When C<sub>5</sub>H<sub>5</sub>F<sub>5</sub>O<sub>2</sub>Zn (P-1) is calculated with r²SCAN+rVV10, the effective electron mass at 3° to the a direction is 20 m0 and the effective electron mass along a direction 11° from [010] is 30 m0.